Task: estimate the DD-RSH-CAM result for Pd on Si's site in HfSiO4 (I41/amd).
Answer: nearest-neighbour distance d_NN of Pd (neighbour: O), charge -4 1.97 Å and Δr(Pd) from the lattice site, q = -4 0.85 Å